{"formula": "orthorhombic TiTaN(100) slab", "sg": "Pnma", "case": "top layer Ta, then Ta", "xc": "r2SCAN meta-GGA", "work function [eV]": 3.77}
{"formula": "V6Ga2C", "sg": "I4/mmm", "case": "(001) surface, ending in V over 2 Ga", "xc": "r2SCAN meta-GGA", "work function [eV]": 3.80}
{"formula": "antiperovskite copper palladium nitride(111) slab", "case": "top layer a half-occupied layer of N, then PdCu3", "xc": "r2SCAN meta-GGA", "work function [eV]": 5.45}
{"formula": "cubic CePt4In(111) slab", "sg": "F-43m", "case": "top layer a half-occupied layer of In, then 3 Pt", "xc": "r2SCAN meta-GGA", "work function [eV]": 4.42}
{"formula": "monoclinic Cu2CdGeTe2Se2(11-1) slab", "sg": "C2", "case": "top layer Ge, then CdTeSe", "xc": "r2SCAN+rVV10", "work function [eV]": 5.14}
{"formula": "cubic Sc6Ru7Al16(100) slab", "sg": "Fm-3m", "case": "top layer 4 Al, then Sc4Ru3", "xc": "r2SCAN meta-GGA", "work function [eV]": 3.96}
{"formula": "monoclinic Ba8IrPtAu2(010) slab", "sg": "P2/m", "case": "top layer a half-occupied layer of Ba2Pt, then Ba2Au", "xc": "r2SCAN meta-GGA", "work function [eV]": 2.19}
{"formula": "tetragonal Hf2Co2Ir2GaAl(001) slab", "sg": "P-4m2", "case": "top layer CoIr, then HfAl", "xc": "r2SCAN meta-GGA", "work function [eV]": 4.39}
{"formula": "hexagonal MnNiAs(0001) slab", "sg": "P-62m", "case": "top layer Mn3As, then Ni3As2", "xc": "r2SCAN meta-GGA", "work function [eV]": 4.17}
{"formula": "cubic palladium diantimonide(111) slab", "sg": "Pa-3", "case": "top layer Sb, then 4 Pd", "xc": "r2SCAN meta-GGA", "work function [eV]": 4.52}
{"formula": "orthorhombic Mn5Ga2B2(001) slab", "sg": "Cmce", "case": "top layer B, then 2 Mn", "xc": "r2SCAN meta-GGA", "work function [eV]": 4.38}
{"formula": "orthorhombic HfZr2NiRh2Al3(010) slab", "sg": "Amm2", "case": "top layer Zr, then Rh", "xc": "r2SCAN meta-GGA", "work function [eV]": 3.77}